Computed values

- ordered BaZr0.5Ti0.5O3 (Fm-3m): GGA-PBEsol average volume per atom 14 Å3/atom
- YIn2GaO6 (R3): vdW-DF-cx (remark: doubtful: it includes the strain energy of another functional's geometry) heat of formation -2.3 eV atom⁻¹
- half-Heusler YAuSn: GGA-PBE G_VRH 39.39 GPa, Young's modulus (Voigt–Reuss–Hill average) 101.7 GPa, elastic stiffness c11 126.6 GPa, elastic stiffness c12 58.23 GPa, elastic stiffness c44 43.30 GPa, ν_VRH 0.291
- TaOBr3 (C2/m): r2SCAN+D3(BJ) ⟨d⟩ from the Ta site to its 3 NNs 2.027 Å
- ordered GaAs0.5P0.5 (Cm), -1% uniaxial strain along [001]: GFN1-xTB (tight binding) strain energy Es 0.883 meV per atom, uniaxial tensile stress (negative in compression) -1.230 GPa
- In5BN6 (P31m): GFN1-xTB (tight binding) G_VRH 41.22 GPa, Young's modulus (Voigt–Reuss–Hill average) 108.6 GPa, elastic stiffness c11 161.5 GPa, elastic stiffness c12 73.98 GPa, elastic stiffness c13 62.76 GPa, elastic stiffness c33 168.4 GPa
- EuCaHfTiO6 (F-43m): GGA-PBE average volume per atom 13 Å3/atom
- Hf2TiSnS8, 2D sheet, +3.2% biaxial strain in its plane: r²SCAN theoretical Eg (direct) 1.111 eV